Computed values

SevenNet-l3i5 (machine-learned potential) predicts that TiHfB2 (Amm2) has an E_form of -0.8 eV per atom.

MACE-MPA-0 (machine-learned potential) predicts that orthorhombic BaSiO3 has an E_form of -3.1 eV per atom. Measurements on it find a formation enthalpy of -1623.6 kJ/mol (298 K).

hybrid DFT (HSE06) predicts that Mo1 Ru2 Zr3 (No. 123) has an E_form of -0.5 eV per atom.

vdW-DF2 gives Cu4 In1 Sn1 (No. 216) (remark: doubtful: it includes the strain energy of another functional's geometry) an E_form of 0.2 eV per atom.

DFT (r2SCAN) predicts that Cd6 S1 Te5 (No. 23) has an E_form of -0.5 eV per atom.

r2SCAN+rVV10 predicts that As1 Li2 Se4 Tl1 (No. 121) (remark: doubtful: it includes the strain energy of another functional's geometry) has an E_form of -0.7 eV per atom.

LAK gives Al4As3Bi (P-43m) an E_form of -0.4 eV per atom.

DFT (r2SCAN) predicts that Ag1 Ga1 Pt2 (No. 139) has an E_form of -0.3 eV per atom.

rVV10 gives Re2 S7 Se1 W2 (No. 156) an E_form of -0.6 eV per atom.

DFT (LDA) gives Ag1 Cu2 (No. 140) an E_form of 0.4 eV per atom.

SevenNet-l3i5 (machine-learned potential) gives Ba2 N2 Ni1 (No. 69) an E_form of -0.4 eV per atom.

DFT (LDA) gives Al1 Co1 Hf1 Ru1 (No. 216) an E_form of -0.7 eV per atom.

optPBE-vdW gives C1 N3 Nb2 Ta2 (No. 156) (remark: doubtful: it includes the strain energy of another functional's geometry) an E_form of -0.9 eV per atom.

MACE-MPA-0 (machine-learned potential) gives Bi2 Ga2 In3 P3 (No. 160) an E_form of -0.1 eV per atom.

PET-MAD-S 1.6 (machine-learned potential) predicts that As2 Ga1 In4 Sb3 (No. 160) has an E_form of -0.3 eV per atom.

PET-OMat-S+D3(BJ) (machine-learned potential) gives Ga1 P1 Sr1 (No. 156) an E_form of -0.7 eV per atom.

DFT-PBEsol predicts that Ba1 Br4 Cl4 Sr3 (No. 107) has an E_form of -2.4 eV per atom.

PET-OMAD-S (machine-learned potential) predicts that Hf3Ti5In2 (C2) has an E_form of -0.1 eV per atom.

DFT (LDA) gives Ca1 O4 W1 (No. 88) an E_form of -3.0 eV per atom. In the lab, it shows a formation enthalpy of -387 kcal/mol (298 K).

PET-MAD-S 1.6+D3(BJ) (machine-learned potential) predicts that S1 Sb6 Se2 Zn3 (No. 8) has an E_form of -0.3 eV per atom.

SevenNet-l3i5 (machine-learned potential) predicts that Re1 S1 Se3 W1 (No. 31) (remark: doubtful: it includes the strain energy of another functional's geometry) has an E_form of -0.4 eV per atom.

PET-OMAD-S (machine-learned potential) gives Ag1 Cu1 Ge2 Sr1 (No. 119) an E_form of -0.4 eV per atom.

r2SCAN+rVV10 gives Al1 O6 Sc1 Y2 (No. 148) an E_form of -3.8 eV per atom.

PET-OMAD-S (machine-learned potential) gives Au4 In4 La1 Sc2 Y1 (No. 12) an E_form of -0.7 eV per atom.